* C14H14N4O6 (P-1), +2.4% uniaxial strain along [010]: rVV10 energy relative to the unstrained cell 0.288 meV/atom, uniaxial stress, positive in tension 0.425 GPa
* monoclinic CuAl2S3I (Cm, monoclinic), under uniaxial strain of +3% in the [100] direction: PET-MAD-S 1.6 (machine-learned potential) energy relative to the unstrained cell 4.695 meV/atom, uniaxial stress, positive in tension 2.254 GPa
* triclinic SiGe3N4O2 (P1, triclinic), +1.5% biaxial strain parallel to (001): HSE06 (remark: doubtful: two programs disagree under PBEsol) energy relative to the unstrained cell 4.342 meV/atom
* B2 CoFe (Pm-3m), +0.8% uniaxial strain along [001]: PET-OMat-S (machine-learned potential) energy relative to the unstrained cell 0.201 meV/atom, uniaxial stress, positive in tension 0.791 GPa
* trigonal ScInAlN3 (P3m1, trigonal), under uniaxial strain of +1.2% in the [0001] direction: SevenNet-l3i5 (machine-learned potential) energy relative to the unstrained cell 0.827 meV/atom, uniaxial stress, positive in tension 1.624 GPa
* Pt3SSe5 (P31m), +1.5% uniaxial strain along [11-20]: r2SCAN+D3(BJ) energy relative to the unstrained cell 1.943 meV/atom, uniaxial stress, positive in tension 2.029 GPa
* hexagonal TaWMo2Co12 (P-6m2, hexagonal), +2% biaxial strain parallel to (0001): EAM (force field) energy relative to the unstrained cell 9.870 meV/atom, mean in-plane stress, positive in tension 6.194 GPa
* rhombohedral Cd2HfTiO6 (R3, rhombohedral), +3% axial strain along [0001] at fixed cross-section: r²SCAN energy relative to the unstrained cell 6.449 meV/atom, uniaxial stress, positive in tension 5.827 GPa
* rhombohedral Ti2CoNiSi2 (R3m, rhombohedral), +1% biaxial strain parallel to (0001): r²SCAN energy relative to the unstrained cell 1.879 meV/atom, mean in-plane stress, positive in tension 2.081 GPa
* rhombohedral Sb2Se2Te (R3m, rhombohedral), +1.5% shear, axes [11-20] and [1-100]: PBEsol+D3(BJ) energy relative to the unstrained cell 0.709 meV/atom, shear stress 0.563 GPa
* trigonal Hg5ZnSe5Te (P3, trigonal), +1% biaxial strain parallel to (0001): PBEsol energy relative to the unstrained cell 1.256 meV/atom, mean in-plane stress, positive in tension 0.832 GPa
* orthorhombic Ti2W10Al3Cu (Fmm2, orthorhombic), +1.5% biaxial strain parallel to (001): EAM (force field) energy relative to the unstrained cell 11.21 meV/atom, mean in-plane stress, positive in tension 7.051 GPa
* stannite Cu2HgSnSe4 (I-42m), +2% biaxial strain in the (001) plane, other dimensions held: PET-OMat-S (machine-learned potential) energy relative to the unstrained cell 6.916 meV/atom, mean in-plane stress, positive in tension 2.074 GPa
* Sb4Se3 (R-3m), -3% biaxial strain in the (0001) plane: r2SCAN+D3(BJ) energy relative to the unstrained cell 12.75 meV/atom, mean in-plane stress, positive in tension -2.412 GPa
* orthorhombic Ti2PtAl3 (Cmmm, orthorhombic), +4.5% shear, axes [100] and [010]: PET-OMat-S (machine-learned potential) energy relative to the unstrained cell 9.101 meV/atom, shear stress 4.203 GPa
* BaSeP2O8 (C2/m), -3% biaxial strain in the (001) plane: PBEsol energy relative to the unstrained cell 11.85 meV/atom, mean in-plane stress, positive in tension -4.565 GPa
* In2Ga2AsSb3 (R-3m), -0.75% uniaxial strain along [0001]: r2SCAN-L energy relative to the unstrained cell 0.538 meV/atom, uniaxial stress, positive in tension -0.334 GPa
* Y6ScInN8 (P2/m), -1.5% biaxial strain in the (100) plane, other dimensions held: PET-MAD-S 1.6 (machine-learned potential) energy relative to the unstrained cell 7.805 meV/atom, mean in-plane stress, positive in tension -6.201 GPa
* monoclinic ordered Hf0.25Zr0.75S2 (C2/m, monoclinic), +5.4% shear, axes [010] and [100]: PET-OMat-S+D3(BJ) (machine-learned potential) energy relative to the unstrained cell 3.543 meV/atom, shear stress 0.921 GPa
* tetragonal Sc4Hf2TlIn (P4/mmm, tetragonal), (001) biaxial strain, ε∥ = +1.5%, ε⊥ = 0: PET-OMAD-S (machine-learned potential) energy relative to the unstrained cell 4.212 meV/atom, mean in-plane stress, positive in tension 2.001 GPa
* tetragonal Ti3Mo5 (P4/mmm, tetragonal), +2.4% biaxial strain parallel to (110): EAM (force field) energy relative to the unstrained cell 18.06 meV/atom, mean in-plane stress, positive in tension 7.074 GPa
* orthorhombic WCu5 (Amm2, orthorhombic), -3% biaxial strain parallel to (100): PET-OMat-S (machine-learned potential) energy relative to the unstrained cell 25.86 meV/atom, mean in-plane stress, positive in tension -11.81 GPa
* ZnCdHg3S2Te3 (Pm), +1% biaxial strain in the (001) plane, other dimensions held: PBEsol energy relative to the unstrained cell 1.723 meV/atom, mean in-plane stress, positive in tension 1.023 GPa
* Sn7S2Se2Te3 (R-3m), +1.2% biaxial strain in the (0001) plane: PBEsol energy relative to the unstrained cell 1.798 meV/atom, mean in-plane stress, positive in tension 0.892 GPa